First-principles data

Crystal; Case; Method; Remark; Br 3d5/2 BE (vs. E_vac of the adsorbate-free surface, one-point calibration to experiment) [eV]
hydroxylated MgO(111) substrate with 13.1 × 10¹⁴ bridging OH groups/cm²; "Br atom (no bond to the surface; accepting 3 H bonds from O) of reacted HBr (split into Br (with no bond to the surface) and H (on O)), surface coverage 1.09 nm⁻²"; HSE06 ΔSCF on r2SCAN+rVV10 geometries; "its lab check passed, but had no case like this; other products may be lower"; 70.69